Calculated properties

With HSE, we obtain for MnZr<sub>4</sub>Se<sub>8</sub> in C2/m, No. 12 a computed E<sub>gap</sub> of 0.00 eV.
With HSE, we obtain for C<sub>4</sub>H<sub>14</sub>Cl<sub>2</sub>N<sub>2</sub>OV in C2/c, No. 15 a computed E<sub>gap</sub> of 4.28 eV.
Calculations on La<sub>3</sub>MoO<sub>6</sub> in R-3, No. 148 with HSE yield a computed E<sub>gap</sub> of 2.86 eV.
Calculations on RbIrF<sub>6</sub> in R-3m, No. 166 with HSE yield a computed E<sub>gap</sub> of 2.02 eV.
With HSE, we obtain for YPtAsO in P4/nmm, No. 129 a computed E<sub>gap</sub> of 0.00 eV.
With HSE, we obtain for Rb<sub>2</sub>CaH<sub>2</sub>Cl<sub>2</sub> in I4/mmm, No. 139 a computed E<sub>gap</sub> of 5.02 eV.
Calculations on YPd<sub>3</sub>O<sub>6</sub> in Cmmm, No. 65 with HSE yield a computed E<sub>gap</sub> of 0.00 eV.
Calculations on RbCeBeSe3 in P21/m with HSE yield a computed E<sub>gap</sub> of 2.91 eV.